formula & space group & case & method & remark & electron affinity [eV] & experimental value \\
\hline
SnGe$_3$Se$_2$Te$_2$ & Cm & (010) surface, 4.1 Å film & DFT-LDA & - & 4.12 & - \\
α-cristobalite silicon dioxide & P4$_3$2$_1$2 & (001) surface, 7.0 Å film & DFT-LDA & - & 4.77 & SiO2 (amorphous): electron affinity 0.9 eV (300 K, approximate) \\
WMoO$_6$ & Pmn2$_1$ & two-dimensional (2D) nanosheet, 1 layer & DFT-LDA & doubtful & 7.37 & - \\
β-HgS & F-43m & (110) surface, 12.5 Å film & PW91 & - & 4.91 & - \\
SnGeO$_4$ & P2$_1$/c & (001) surface, 4.9 Å film & GGA-PBEsol & - & 6.30 & - \\
In$_3$Ga$_2$PAs$_4$ & Imm2 & (100) surface, 4.2 Å film & DFT-LDA & - & 4.06 & - \\
Cd$_2$MgSe$_3$ & I-4m2 & (100) surface, 8.6 Å film & GGA-PBEsol & - & 4.19 & - \\
Mg$_4$H$_2$O$_5$ & P-3m1 & two-dimensional (2D) nanosheet, 1 layer & HSE06@PBE & - & 0.83 & - \\
tetradymite (Bi$_2$Te$_2$S) & R-3m & two-dimensional (2D) nanosheet, 2 layers & r2SCAN+rVV10 & - & 4.56 & - \\
ScGaN2 & P3m1 & (11-20) surface, 10.2 Å film & GGA-PBE & - & 2.49 & - \\
hafnium orthosilicate & Cmmm & (010) surface, 6.5 Å film & revPBE & - & 5.06 & - \\
In$_4$AlP$_2$As$_3$ & I-4m2 & (100) surface, 8.4 Å film & r2SCAN+D3(BJ) & - & 3.89 & - \\
In$_2$AlSbAs$_2$ & P3m1 & (11-20) surface, 6.6 Å film & HSE06 hybrid DFT & - & 4.37 & - \\
calcium chloride & - & thin (111)-oriented layer, about 8 Å thick, with F for the outermost Cl & r2SCAN meta-GGA & - & 1.09 & - \\
theta-aluminium oxide & C2/m & (001) surface, 10.9 Å film & DFT-LDA & - & 4.21 & Al2O3 (phase not stated): electron affinity 1.92 eV \\
chalcopyrite AGS & - & (110) surface, 5.9 Å film & DFT-LDA & - & 4.56 & - \\